Computed values

- 4H-SiC in P63mc, N on C's site next to a vacancy of Si, 4H polytype, charge -3, on the Si site with 4 C at 1.88 to 1.89 Å and the C site with 4 Si at 1.88 to 1.90 Å, atom: N with 3 Si at 1.76 Å, part of the defect: PBEsol ΔSCF on r²SCAN geometries (remark: such values missed their lab check) ΔE$_{B}$(N 1s) relative to N_C (q = +1) -2.99 eV